DFT results

* SnReS4, nanosheet: DFT (PBEsol) work function φ 5.50 eV
* Ca2FeO3Cl, sheet: PW91 work function φ 4.68 eV
* HfS<sub>2</sub>Se<sub>2</sub>Sn, atomically thin sheet: DFT (LDA) work function φ 6.15 eV
* MoReS<sub>2</sub>Se<sub>2</sub>, atomically thin sheet, in-plane strain: +1.5%, biaxial: DFT (PBEsol) (remark: doubtful) work function φ 4.08 eV
* ZrSeTe, sheet: DFT (PBE) (remark: doubtful) work function φ 4.89 eV
* S<sub>2</sub>Ta, atomically thin sheet, in-plane strain: -0.8%, biaxial: DFT (LDA) work function φ 6.04 eV
* C, atomically thin sheet, uniaxially strained by -1.5% along a shortest lattice vector: DFT (LDA) (remark: doubtful) work function φ 4.44 eV
* MoReS4, sheet, -1.6% biaxial strain in its plane: DFT (r2SCAN) work function φ 4.63 eV
* S<sub>3</sub>SeWZr, atomically thin sheet, at the lattice parameters of WMoS<sub>3</sub>Se: DFT (LDA) (remark: doubtful) work function φ 5.78 eV
* Nb4Te3SSe4, sheet, +3.2% uniaxial strain along a shortest lattice vector: hybrid DFT (HSE06) work function φ 5.00 eV
* TaSe2, sheet, -2% uniaxial strain in its plane, at right angles to a shortest lattice vector: DFT (PBE) work function φ 5.38 eV
* SnTe<sub>4</sub>Ti, atomically thin sheet: PBE+SOC work function φ 4.96 eV
* NTe<sub>2</sub>TiZr, atomically thin sheet, in-plane strain: +1.5%, biaxial: DFT (r2SCAN) (remark: doubtful) work function φ 4.67 eV
* CoNiO<sub>4</sub>, atomically thin sheet, uniaxially strained by -1% along a shortest lattice vector: DFT (PBE) work function φ 7.68 eV
* MoReS<sub>3</sub>Se, atomically thin sheet: DFT (r2SCAN) (remark: doubtful) work function φ 4.19 eV
* Hf3VSe8, sheet, +0.8% biaxial strain in its plane: DFT (PBEsol) (remark: doubtful) work function φ 5.28 eV
* SiTe<sub>2</sub>, atomically thin sheet: DFT (LDA) (remark: doubtful) work function φ 4.97 eV
* ordered VTe<sub>1.5</sub>S<sub>0.5</sub>, atomically thin sheet: PW91 (remark: doubtful) work function φ 4.89 eV
* Hf<sub>2</sub>Se<sub>6</sub>Ti, atomically thin sheet, uniaxially strained by +1% along a shortest lattice vector: DFT (PBEsol) work function φ 5.30 eV
* TaIrTe4, sheet, +0.5% biaxial strain in its plane: DFT (LDA) work function φ 4.77 eV
* AsCrSe<sub>4</sub>, atomically thin sheet, in-plane strain: -3%, biaxial: DFT (LDA) work function φ 5.40 eV
* Cl<sub>2</sub>MoP<sub>2</sub>Zr, atomically thin sheet: DFT (LDA) (remark: doubtful) work function φ 5.27 eV
* TiSnSe4, sheet, +2.4% biaxial strain in its plane: DFT (LDA) work function φ 5.99 eV
* TaSbBr, sheet: DFT (PBE) (remark: doubtful) work function φ 3.20 eV
* NbS<sub>2</sub>Se<sub>2</sub>W, atomically thin sheet: r²SCAN+SOC (remark: doubtful) work function φ 5.52 eV
* AlInSeTe<sub>2</sub>, atomically thin sheet, at the lattice parameters of SbInSeTe<sub>2</sub>: PW91 (remark: doubtful) work function φ 5.38 eV
* SSeTa, atomically thin sheet: optB88-vdW (remark: doubtful) work function φ 5.71 eV
* S<sub>5</sub>SeSnW<sub>2</sub>, atomically thin sheet: DFT (LDA) (remark: doubtful) work function φ 5.75 eV
* GeSc<sub>2</sub>Te<sub>4</sub>, atomically thin sheet: DFT (LDA) (remark: doubtful) work function φ 5.05 eV
* Ti2GeO2, sheet: WC (remark: doubtful) work function φ 5.20 eV
* CuF<sub>2</sub>, atomically thin sheet, at the lattice parameters of AgF<sub>2</sub>: DFT (PBEsol) (remark: doubtful) work function φ 7.16 eV
* Cd<sub>2</sub>GeS<sub>4</sub>Sn, atomically thin sheet, at the lattice parameters of Pb<sub>2</sub>SnGeS<sub>4</sub>: DFT (LDA) (remark: doubtful) work function φ 4.81 eV